Computed values

layered hexagonal Al₀.₇₅Sc₀.₂₅N with its layers held flat and P on 2.08% of the anion sites, cell and ions relaxed to zero stress, single Al₃₆Sc₁₂PN₄₇ SQS cell; r2SCAN+rVV10; effective coordination number of Al 4.4; mean bond length of Al 1.964 Å; effective coordination number of Sc 4.8; mean bond length of Sc 2.113 Å; effective coordination number of N 4.4; mean bond length of N 1.992 Å
HfO₂ in the tetragonal P42/nmc phase with 6.25% aluminum and 3.12% tungsten substitution on the cation sublattice, cell and ions relaxed to zero stress, single Hf₂₉Al₂WO₆₄ SQS cell; r2SCAN+rVV10 (remark: the tetragonal cell is distorted, and is tetragonal only on average); effective coordination number of Al 4.0; mean bond length of Al 1.795 Å; effective coordination number of Hf 6.4; mean bond length of Hf 2.121 Å; effective coordination number of W 5.5; mean bond length of W 1.926 Å